Simulation summary

## Cd3ZnSTe3 [P3m1]
PET-MAD-S 1.6+D3(BJ) (machine-learned potential) results
bulk modulus: 46 GPa

## magnesium cadmium carbide MgCd<sub>7</sub>C<sub>4</sub> [P-43m]
r2SCAN meta-GGA results
volume: 16.0 Å³/atom

## AgHg<sub>2</sub>GaSe<sub>2</sub>S<sub>2</sub> [Cm], cell parameters taken from AgHg<sub>2</sub>InSe<sub>2</sub>S<sub>2</sub>
r2SCAN meta-GGA results
remark: doubtful: the gap is so narrow that the bands may be crossed or inverted
computed smallest direct gap: 0.029 eV

## ZrZnIn<sub>2</sub> intermetallic [P4/mmm], at 1.5 GPa
LDA (VWN) results
density of states within about 0.2 eV of the Fermi level: 0.276 states/eV per atom
mean Fermi velocity: 8.145 10⁵ m/s

## cadmium molybdenum nitride Cd<sub>3</sub>MoN<sub>4</sub> [Pmn2<sub>1</sub>]
DFT (PBEsol) results
elastic Debye temperature: 316.6 K

## barium lead fluoride Ba<sub>2</sub>PbF<sub>6</sub> [Immm], under biaxial strain of +0.8% in the (010) plane
HSE06 hybrid DFT results
lattice constant a: 4.372 Å
lattice constant b: 6.078 Å
lattice constant c: 13.06 Å
density: 5.701 g/cm³
mean distance to the nearest neighbour: 2.620 Å
shortest distance from Pb to its first shell of neighbours: 2.595 Å

## RuIrAu<sub>2</sub> intermetallic [I-4m2]
HSE12s results
remark: without LO-TO splitting
top optical phonon: 197 cm-1

## Na2RuCl6 [R-3, rhombohedral]
rVV10 results
elastic constant C44: 9.04 GPa
largest spin moment on one atom: 1.353 μB
Poisson's ratio (Hill average): 0.298

## Cr3Si [Pm-3n], -2% biaxial strain in the (111) plane
HSE06 hybrid DFT results
computed band gap: 0.00 eV
observed: unstrained Cr3Si (A15, Pm-3n): band gap 0 eV (metallic, no gap)

## zirconium molybdenum telluride ZrMoTe<sub>4</sub> [Pmmn]
HSE06 hybrid DFT results
remark: doubtful: it includes the strain energy of another functional's geometry
energy of formation: -0.55 eV/atom

## PtPb<sub>2</sub> intermetallic [Fm-3m]
WC results
density of states within about 0.2 eV of the Fermi level: 0.509 states/eV per atom
mean Fermi velocity: 8.654 10⁵ m/s

## lithium tantalum oxide Li<sub>3</sub>TaO<sub>4</sub> [C2/m], +2% (001) biaxial strain, out-of-plane dimension fixed
DFT (PBEsol) results
static permittivity: 64.2